[r2SCAN+rVV10] bare C54-TiSi2(001), surface Si atom (bonded to 4 Ti and 2 Si, and to 2 C and Co of the adsorbate; level with the adsorbate-free surface's top heavy atom) beside intact adsorbed dicobalt hexacarbonyl tert-butylacetylene, coverage 0.64 per nm² (remark: the thin slab distorts; the surface is metastable, as it has a lower form; partly dissociated, with a bond stretched by over 18%): length of the Si-Co bond to the adsorbed species = 2.35 Å
[r²SCAN] gallium zinc oxide (amorphous, 1 Ga per 1 Zn), O atom (bonded to 1 Ga and 2 Zn; to 1 Ga and 3 Zn without the defect; 2.71 Å from the defect) at an O vacancy (charge +2; the missing O was bonded to 2 Ga and 1 Zn; nearest metals Zn at 2.1 Å, Ga at 2.1 Å, Ga at 2.5 Å, Ga at 3.1 Å and Ga at 3.7 Å) (remark: such values missed their lab check; a learned potential made the glass; includes a lasting rearrangement of the glass): ¹⁷O quadrupole coupling C_Q (eQV_zz/h) = 4.60 MHz, electric field gradient asymmetry parameter = 0.86
[r²SCAN] Mg segregant at the Al-terminated Ir(111)/α-Al2O3(0001) coincidence interface, one solute atom per 0.77 nm², with Al2O3 strained -1.1% and -1.1% to fit a 3:1 surface-cell match at 30° rotation (remark: not checked against measurements; an idealized interface, with no sites tried inside the Al2O3; the cell's two interfaces act on each other across the thin layer): solute binding energy at the most stable site relative to a substitutional site in bulk Ir, negative if bound = -0.56 eV
[harmonic transition-state theory on RPBE//rev-vdW-DF2] dissociation of adsorbed SiBr3 to adsorbed SiBr2 and Br on Sc/Si-terminated ScSi(010) (unit cell with c < a < b) (remark: further bonds break past the saddle): log₁₀ of the forward rate constant k_f (s⁻¹) at 200 °C = 12.1, log₁₀ of the forward rate constant k_f (s⁻¹) at 300 °C = 12.1, log₁₀ of the forward rate constant k_f (s⁻¹) at 400 °C = 12.2, log10 of the backward rate constant in site⁻¹ s⁻¹ at 300 °C and unit coverages = 0.5
[r²SCAN] hexagonal AlCTi2 (P63/mmc, #194), V_Al–N complex, N coordinated by 2 Al and 2 Ti, vacancy formation energy included, N referenced to N2 gas and removed Al to elemental Al (remark: not checked against measurements): solution energy E_sol excluding zero-point energy = 1.47 eV, solution energy E_sol including zero-point energy = 1.47 eV
[HSE06 on r2SCAN geometries] indium zinc oxide (amorphous, 1 In per 2 Zn), In atom (neighbours O at 2.13, 2.13, 2.14, 2.28 and 2.31 Å; nearest metal Zn at 2.97 Å; 2.2 Å from the defect) at an O vacancy with one H 2.0 Å away (charge 0; as H on metal; the missing O was bonded to 2 In and 2 Zn; the metals nearest to the vacant site are Zn at 1.9 Å, In at 2.0 Å, In at 2.2 Å, Zn at 3.0 Å and Zn at 3.3 Å) (remark: not checked against measurements; a learned potential made the glass; it may ionize in a larger cell; this method's Ga and In couplings were 30 to 70% too small in two measured radicals; the isotropic part lacks core polarization; this form is never the stable one in HSE06): ¹¹⁵In Fermi contact hyperfine coupling = 669 MHz, principal ¹¹⁵In hyperfine coupling constant of least magnitude = 639 MHz, intermediate-magnitude principal value of the ¹¹⁵In hyperfine tensor = 640 MHz, largest-magnitude principal value of the ¹¹⁵In hyperfine tensor = 728 MHz
[r2SCAN+rVV10] a bilayer of GaSe-type GaInSe2 (Se-In-Ga-Se from the bottom) on SnSe2 in AbC BccB stacking, sites lettered from the bottom, anions in capitals, strained to a common lattice (remark: not checked against measurements): vacuum-aligned VBM (upper-side vacuum as zero, at 0.25 of the Γ-to-K path) = -5.925 eV, VBM weight on layer 1 from the bottom = 22 %, VBM weight on layer 2 from the bottom = 78 %, CBM at M vs. vacuum (top surface) = -4.997 eV, fraction of the CBM state localized on layer 1 from the bottom = 97 %, fraction of the CBM state localized on layer 2 from the bottom = 3 %
[r2SCAN+rVV10] otherwise H-covered Ge(110), reaction F* + H* → HF(g) (recombinative desorption) at two top atoms that face each other across a trough (Ge-F and Ge-H), 1.36 nm² cell (remark: not checked against measurements): reaction energy including product desorption = 2.09 eV, ΔE_rxn (adsorbed products, before desorption) = 1.86 eV, desorption energy of the volatile product = 0.22 eV
[HSE06] ZrSiO4 (I41/amd), vacancy of Zr, charge -1, spin 1/2, about C1 symmetry, nucleus: Zr with 8 O at 2.11 to 2.29 Å, 4.22 Å from the atom with the most spin (remark: this charge is never the stable one; the state is in doubt; the isotropic part is numerically unsure by about 3 MHz; the isotropic part lacks core polarization): ⁹¹Zr isotropic hyperfine coupling constant = 0.81 MHz
[optB88-vdW//rev-vdW-DF2] reaction Mo(CH2CHCHCH2)3* + O* → Mo(CH2CHCHCH2)2(CH2CHCCH2)* + OH* on Mo(110) precovered with 9.1 O per nm², cell cross-section 1.75 nm^2 (remark: the same calculation in rev-vdW-DF2 missed its lab check on clean surfaces' barriers; the clean surface's cell may differ in width): TS energy shift, covered minus clean surface, gas-referenced = 3.32 eV
[r2SCAN on HSE06 geometries] monoclinic O2Zr (P21/c, #14), Sc_Zr-Sc_Zr pair, charge -1, spin 1/2, about C1 symmetry, nucleus: O with 2 Sc at 2.15 to 2.19 Å and 1 Zr at 2.24 Å, with the most spin (remark: this charge is never the stable one): e²qQ/h for ¹⁷O = -13.8 MHz, Voronoi spin population of the atom = 0.786 electrons
[LAK on r2SCAN geometries] a-InGaZnO (In:Ga:Zn = 3:1:1), O atom (bonded to 1 In, 2 Ga and 1 Zn; 3.35 Å from the defect) at an O vacancy (charge +2; the missing O was bonded to 1 In, 1 Ga and 1 Zn; nearest metals In at 2.1 Å, Ga at 2.1 Å, Zn at 2.4 Å, In at 3.2 Å and Ga at 3.3 Å) (remark: such values missed their lab check; a learned potential made the glass; the sign means little, as η is near 1): ¹⁷O quadrupole coupling C_Q (eQV_zz/h) = 1.85 MHz
[r²SCAN] cubic ordered Ga0.75Al0.25P (P-43m, #215), O_P center, ordered alloy (remark: this charge state isn't settled): oxygen Bader net charge at a total defect charge of +1 = -1.46 e, oxygen Bader net charge at a total defect charge of -1 = -1.51 e
[r²SCAN] ZnTe (F-43m), vacancy of Zn, net spin 1 μB at charge -1 and 0 μB at charge -2 (remark: depends on the cell's size; such values missed their lab check): relaxation energy in charge state -1, from the equilibrium geometry of charge state -2 = 0.06 eV, Huang–Rhys factor for lattice relaxation after the charge-state change -2 → -1, evaluated in charge state -1 = 3.9, effective harmonic phonon energy of the q = -1 potential energy curve in the -1/-2 configuration coordinate diagram = 9 meV, relaxation energy in charge state -2, from the equilibrium geometry of charge state -1 = 0.07 eV, Huang–Rhys factor for lattice relaxation after the charge-state change -1 → -2, evaluated in charge state -2 = 5.0, effective harmonic phonon energy of the q = -2 potential energy curve in the -1/-2 configuration coordinate diagram = 11 meV
[PBE0-D3(BJ) on r2SCAN+rVV10 geometries] a-SiOCN (11 at.% H, Si40O40N18C10H14 supercell), reaction Si-C + HCl → Si-Cl + H-C of one molecule with one Si-C bond, min. found across such bonds (remark: barely checked against measurements; the glass is a bond-switching model; probably about 0.2 eV too low, to judge by coupled cluster on molecules; includes a lasting rearrangement of the glass; a higher saddle may lie on the way): barrier height ΔE‡ relative to the infinitely separated molecule and glass = 0.63 eV
[r2SCAN+rVV10] Cl2 adsorbed at the hydroxylated (111) facet of bixbyite-structured In2O3 bearing 3.4 bridging OH groups per nm², adsorbed without dissociation, 0.56/nm² (remark: partly dissociated, with a bond stretched by over 18%; a bond of the surface opens): Bader net charge on the adsorbed molecule or its fragments = -0.38 e, ΔE_vac on adsorption = 0.29 eV
[r2SCAN with semicore states] a-InGaZnO (In:Ga:Zn = 5:1:6), O atom (bonded to 3 In and 1 Ga at 1.87 to 2.43 Å), pristine structure from quench run 7 (remark: such values missed their lab check; a learned potential made the glass): ¹⁷O quadrupole coupling C_Q (eQV_zz/h) = -3.69 MHz
[HSE06 ΔSCF on r2SCAN+rVV10 geometries] amorphous Ta2O5 with 4.7 OH per nm², C atom (in C4H10AlO; bonded to 3 H and C; one of 2 alike) of the adsorbed product of the step O-H* + AlMe2(OiPr) → O-AlMe(OiPr)* + CH4, coverage 0.79 per nm² (remark: not checked against measurements; one small patch, and a learned potential made the glass; the surface is metastable, as it has a lower form; the product may have lower forms): C 1s binding energy minus that of C bonded to 3 H and one C in gaseous AlMe2(OiPr) = -0.95 eV
[r²SCAN] gallium zinc oxide (amorphous, 5 Ga per 1 Zn), O atom (of a hydroxyl; neighbours Ga at 2.01 Å (which has 4 O), Ga at 2.01 Å (3 O); H at 0.970 Å; 0.97 Å from the defect) at interstitial H (charge -1; as a hydroxyl; nearest metals Ga at 2.4 Å, Ga at 2.5 Å, Ga at 2.6 Å, Ga at 3.1 Å and Ga at 3.2 Å) (remark: not checked against measurements; a learned potential made the glass; metals trap two of the electrons; includes a lasting rearrangement of the glass; without the cell's charged background, about 0.2 eV higher per unit of positive charge; with the core hole its sign may differ): O 1s binding energy shift without final-state effects, relative to the O average in the defect-free film = 0.91 eV, change in the atom's initial-state O 1s binding energy on introducing the defect = 0.80 eV
[RPBE] tetragonal Al3V (I4/mmm, #139), D022 structure, [001] tensile loading, all other stress components relaxed to zero: true stress σ at a tensile strain of 1% = 2.33 GPa, true stress σ at a tensile strain of 2.5% = 5.66 GPa, true stress σ at a tensile strain of 5% = 10.7 GPa, true stress σ at a tensile strain of 7.5% = 15.0 GPa, true stress σ at a tensile strain of 10% = 18.6 GPa, true stress σ at a tensile strain of 12.5% = 21.6 GPa
[PBEsol on HSE06 geometries] polar orthorhombic HfO2 (Pca21, #29), Y_Hf-F_O pair, q = +1, S = 1/2, 3-fold coordinated O site with a mean Hf–O distance of 2.10 Å, approximate C1 symmetry (remark: the electron may be partly the host's own): net unpaired spin on all fluorine atoms combined = 0.00 electrons, net unpaired spin on all hafnium atoms combined = -0.03 electrons, net unpaired spin on all oxygen atoms combined = 1.03 electrons, net unpaired spin on all yttrium atoms combined = 0.00 electrons
[HSE06 on r2SCAN geometries] a-InGaZnO (In:Ga:Zn = 2:3:1), Ga atom (neighbours O at 1.83, 1.87, 1.93, 2.03 and 2.09 Å; nearest metal Ga at 3.01 Å; 2.85 Å from the defect) at interstitial H (charge +1; as a hydroxyl; nearest metals Ga at 2.6 Å, Ga at 2.6 Å, In at 2.7 Å, Zn at 2.8 Å and Ga at 2.8 Å) (remark: such values missed their lab check; a learned potential made the glass; includes a lasting rearrangement of the glass): ⁷¹Ga quadrupole coupling C_Q (eQV_zz/h) = 16.1 MHz, electric field gradient asymmetry parameter = 0.74
[rev-vdW-DF2] α-cristobalite SiO2(101) with 4.9 single silanols per nm², band of the C-C stretch of CH2 bonded to two C (mixed with the bend of CH bonded to two C and Ru; one mode per cell) at the reacting site after the step Ru(chd)(CO)3 → Ru(chd)(CO)2* + CO (chd = 1,3-cyclohexadiene), 1.6 nm² cell (remark: the product may have lower forms): mean bond length ⟨r⟩ of the stretching bonds = 1.531 Å
[HSE06-D3(BJ)//r2SCAN+rVV10] α-phase PdCl2(110), reaction Pd(acac)* + Cl* + Hacac(g) → Pd(acac)2* + HCl(g) at a top Pd atom (originally bonded to 4 Cl), 1.55 nm^2 surface supercell (remark: not checked against measurements; a state may be metastable): reaction energy ΔE for taking up the ligand = 0.44 eV